short-circuited TaN(111)/Hf0.5Zr0.5O2(001)/TaN(111) capacitor with a polar Pca2_1 film and Ta-terminated electrodes, 8 cation planes thick, ordered alloy, rock-salt TaN strained to fit the film, abrupt single-domain model, polarization counted from cubic fluorite, at the interface that the polarization points away from
functional: r²SCAN+rVV10
remark: not checked against measurements; an electrode reconstructed
areal density of contacts from the film's O to the electrode's Ta: 22.7 per nm²
shortest length of contacts from the film's O to the electrode's Ta: 2.12 Å
mean length of contacts from the film's O to the electrode's Ta: 2.19 Å
areal density of contacts from the film's Hf to the electrode's Ta: 12.6 per nm²
shortest length of contacts from the film's Hf to the electrode's Ta: 2.94 Å
mean length of contacts from the film's Hf to the electrode's Ta: 3.47 Å